chalcopyrite InCuS2 (space group I-42d), (110) facet, 7.8 Å slab by GGA-PBEsol → E_vac − E_VBM 5.14 eV; vs expt.: InCuS2 (I-42d): ionisation energy 5.05 eV
Ge2BiSbTe5 (space group Cm), (010) surface, 6.2 Å film by HSE (remark: doubtful: differences from other cells or methods may come from unequal k-meshes, smearings or other settings) → calculated minimum direct band gap 1.119 eV
Te8Se (space group C2), (100) surface, 14.8 Å film by HSE06@PBE → calculated minimum direct band gap 0.903 eV
LiO4I (space group I41/a) by PBE+D3(BJ) → cell length a 4.876 Å, c lattice constant 12.46 Å, D_calc 4.435 g/cm^3, mean nearest-neighbor separation 1.855 Å, average spacing between adjacent layers 3.116 Å